DFT results

CrRu2Al (space group Fm-3m), in the unit cell of CrFe2Al by PBEsol => magnetic moment per atom 0.19 μB/atom